DFT results

ZrAl$_{2}$BaO$_{6}$ [P4/mmm]
functional: DFT (LDA)
hole mass (harmonic mean over directions): 1.900 m_e

GaBAl$_{2}$N$_{4}$ [P3m1]
functional: DFT (LDA)
hole mass (harmonic mean over directions): 0.707 m_e